Simulation summary

In3Se4 (R-3m, no. 166), Fe substitutional on In (FeIn) (3-fold site), site fraction 1/12
functional: BEEF-vdW
mean density of states in a window of roughly ±0.4 eV centred on E_F: 0.250 states/eV per atom
spin polarization ratio near the Fermi energy: -37.40 %
M_tot per cell: 3.978 Bohr magnetons
max. atomic spin moment m_s: 3.322 Bohr magnetons